Calculated properties

V3Mn6AlGa2 [Immm] | DFT (r2SCAN) (remark: doubtful) | formation energy: -0.34 eV per atom
La2EuCaMg2 [I4/mmm] | MACE-MPA-0 (machine-learned potential) | formation energy: -0.04 eV per atom
CaNiZn4 [P-6m2] | optPBE-vdW | formation energy: -0.27 eV per atom
Ba7SrO8 [P-6m2] | DFT (LDA) (remark: doubtful: it includes the strain energy of another functional's geometry) | formation energy: -2.79 eV per atom